Computed values

1. SrLuAuS3 [Cmcm, #63]: r²SCAN+SOC formation energy per atom -1.75 eV per atom
2. RuCo2GeSi2 [P4mm, #99]: DFT-PBEsol formation energy per atom -0.42 eV per atom
3. Pb2HgSn2S5 [R-3m]: DFT-r2SCAN formation energy per atom -0.45 eV per atom
4. Ru2Pt [P-62m, #189]: DFT-r2SCAN formation energy per atom 0.07 eV per atom
5. ScAlSi [Cmcm, #63]: DFT-HSE06 formation energy per atom -0.63 eV per atom
6. ordered In0.5Ga0.5P0.75As0.25 [Cmm2, #35]: DFT-r2SCAN formation energy per atom -0.41 eV per atom
7. Cs6OTeS [P3m1, #156]: PBEsol+D3(BJ) formation energy per atom -1.17 eV per atom
8. Sr2Y2LiAgSe6 [Amm2, #38]: MACE-MPA-0 (machine-learned potential) formation energy per atom -1.67 eV per atom
9. SrMgPO4F [C2/c, #15]: DFT-PBEsol formation energy per atom -3.03 eV per atom
10. Ba4Ag [Pm-3m, #221]: WC formation energy per atom -0.05 eV per atom
11. Ru5Ni [P-6m2, #187]: AM05 formation energy per atom 0.05 eV per atom
12. Mg2PtSi [P63/mmc, #194]: DFT (LDA) formation energy per atom -0.67 eV per atom
13. CrGa2Te4 [P-3m1]: r²SCAN+rVV10 formation energy per atom -0.37 eV per atom
14. ZnPS3 [C2/m, #12]: PET-MAD-S 1.6+D3(BJ) (machine-learned potential) formation energy per atom -0.62 eV per atom
15. Ga4Al2N5Sb [P3m1]: DFT (LDA) (remark: doubtful: it includes the strain energy of another functional's geometry) formation energy per atom -0.64 eV per atom
16. CrCo4 [I4/m]: DFT-PBEsol (remark: doubtful) formation energy per atom 0.05 eV per atom
17. Ga7N3SbAs3 [R3]: DFT-PBEsol formation energy per atom -0.18 eV per atom
18. Ag3Si [C2/m, #12]: DFT-HSE06 formation energy per atom 0.22 eV per atom
19. InAl3P3N [P3m1, #156]: rVV10 formation energy per atom -0.47 eV per atom
20. BeMgCd2TeSe3 [Cm, #8]: DFT-PBEsol formation energy per atom -0.66 eV per atom
21. Hf2TiS2Se4 [C2/m, #12]: DFT (LDA) (remark: doubtful: it includes the strain energy of another functional's geometry) formation energy per atom -1.36 eV per atom
22. MgPb2SSe2 [P-3m1, #164]: TM formation energy per atom -0.80 eV per atom
23. RbBiO2 [C2/c, #15]: DFT-PBEsol formation energy per atom -1.38 eV per atom
24. Lu3AgO6 [P-1, #2]: DFT-PBEsol formation energy per atom -2.74 eV per atom
25. CaScSe2 [P4/mmm]: DFT (LDA) formation energy per atom -1.85 eV per atom
26. B2Al3P2As3 [R3m, #160]: DFT-r2SCAN formation energy per atom -0.26 eV per atom
27. Ta3Al5 [Fmm2, #42]: DFT-PBEsol formation energy per atom -0.11 eV per atom
28. Rb2HgF5 [P4/mmm]: vdW-DF3-opt2 formation energy per atom -2.04 eV per atom
29. MoSi5Ge6 [P3m1]: DFT-HSE06 formation energy per atom 0.29 eV per atom
30. ordered ZrTiSi0.25Ge0.75 [I4mm, #107]: vdW-DF-cx (remark: doubtful: it includes the strain energy of another functional's geometry) formation energy per atom -0.81 eV per atom
31. TiNbVW [F-43m, #216]: PET-OMAD-S (machine-learned potential) formation energy per atom 0.01 eV per atom
32. beta1-Cu3Al: DFT-r2SCAN formation energy per atom -0.19 eV per atom [observed: Cu3Al (phase not stated): formation enthalpy -16.8 kcal/mol (298 K)]